- Sc<sub>7</sub>Al<sub>3</sub>(012) surface [Immm, #71]: DFT (r2SCAN) surface energy per unit area 1.36 J m-2
- Cu<sub>2</sub>CdIn<sub>2</sub>Se<sub>5</sub>(20-1) surface [Cm, #8]: DFT (r2SCAN) surface energy per unit area 0.47 J m-2
- Sc<sub>4</sub>GeSe<sub>2</sub>(130) surface [Cmcm, #63]: DFT (r2SCAN) surface energy per unit area 0.77 J m-2
- LaCu<sub>2</sub>In<sub>2</sub>(40-1) surface [C2/m, #12]: DFT (PBEsol) surface energy per unit area 0.91 J m-2
- Sc<sub>4</sub>MgIn<sub>3</sub>(211) surface [I4/mmm, #139]: DFT (r2SCAN) surface energy per unit area 1.28 J m-2
- LiCuZrTe<sub>3</sub>(001) surface [Pnma, #62]: DFT (r2SCAN) surface energy per unit area 0.23 J m-2
- YFe<sub>5</sub>Ga<sub>7</sub>(010) surface [Imm2, #44]: DFT (r2SCAN) surface energy per unit area 1.40 J m-2
- DyV<sub>2</sub>Fe<sub>10</sub>(031) surface [Immm, #71]: DFT (r2SCAN) surface energy per unit area 2.27 J m-2
- Mo<sub>6</sub>Fe<sub>11</sub>C<sub>5</sub>(100) surface [C2/m, #12]: DFT (r2SCAN) surface energy per unit area 2.31 J m-2
- SiAsN<sub>3</sub>(110) surface [P2<sub>1</sub>, #4]: DFT (r2SCAN) (remark: may be polar) surface energy per unit area 1.54 J m-2
- CaPrSi<sub>3</sub>(010) surface [Cmcm, #63]: DFT (r2SCAN) surface energy per unit area 0.57 J m-2
- Sc2InC [P63/mmc], (0001) surface: DFT (r2SCAN) surface energy per unit area 1.35 J m-2
- Cs2GeSe3 [C2/m], (110) surface: r2SCAN+rVV10 (remark: perhaps lowered by a distortion) surface energy per unit area 0.23 J m-2
- Fe<sub>8</sub>Co<sub>2</sub>Ga(20-1) surface [C2/m, #12]: DFT (r2SCAN) surface energy per unit area 2.34 J m-2
- Ti<sub>4</sub>MoRe<sub>5</sub>(111) surface [P4/mmm, #123]: DFT (r2SCAN) surface energy per unit area 3.23 J m-2
- Ba3Pt2Zn2As4 [P-3m1], (01-13) surface: DFT (r2SCAN) surface energy per unit area 0.52 J m-2
- Ga<sub>2</sub>GeSe(110) surface [I-42d, #122]: r2SCAN+rVV10 surface energy per unit area 0.76 J m-2
- Ni<sub>3</sub>RhZn<sub>4</sub>(001) surface [Pmmm, #47], no spin: DFT (r2SCAN) surface energy per unit area 1.86 J m-2
- Hf<sub>3</sub>C<sub>2</sub>O(310) surface [C2/m, #12]: r2SCAN+rVV10 surface energy per unit area 2.10 J m-2
- YSn<sub>2</sub>(010) surface [Cmmm, #65]: DFT (r2SCAN) surface energy per unit area 0.33 J m-2
- Cu<sub>2</sub>Ag<sub>3</sub>(110) surface [P4/nmm, #129]: DFT (r2SCAN) surface energy per unit area 1.17 J m-2
- ScTiO(110) surface [P4/nmm, #129]: DFT (r2SCAN) surface energy per unit area 1.38 J m-2
- HfAu(001) surface [P4/nmm, #129]: DFT (PBEsol) surface energy per unit area 1.59 J m-2
- Tl<sub>3</sub>TaS<sub>4</sub>(110) surface [I-43m, #217]: DFT (r2SCAN) surface energy per unit area 0.13 J m-2
- AgZn<sub>2</sub>AlO<sub>4</sub>(101) surface [I-42m, #121]: DFT (r2SCAN) (remark: may be polar) surface energy per unit area 1.29 J m-2
- Cd2SnSiAs4 [I-4], (101) surface: r2SCAN+rVV10 (remark: may be polar) surface energy per unit area 0.84 J m-2
- SmRh<sub>3</sub>C(110) surface [Pm-3m, #221]: DFT (r2SCAN) surface energy per unit area 1.88 J m-2
- AsS<sub>2</sub>(010) surface [P2<sub>1</sub>, #4]: r2SCAN+rVV10 surface energy per unit area 0.21 J m-2
- Y<sub>3</sub>CoO<sub>6</sub>(110) surface [Cmc2<sub>1</sub>, #36]: DFT (r2SCAN) surface energy per unit area 1.08 J m-2
- AgScS<sub>2</sub>(10-17) surface [R3m, #160]: r2SCAN+rVV10 surface energy per unit area 0.72 J m-2
- AgCu<sub>2</sub>SbS<sub>4</sub>(102) surface [I-42m, #121]: r2SCAN+rVV10 surface energy per unit area 0.50 J m-2
- Hg<sub>4</sub>Se<sub>3</sub>S(100) surface [P-4m2, #115]: r2SCAN+rVV10 surface energy per unit area 0.32 J m-2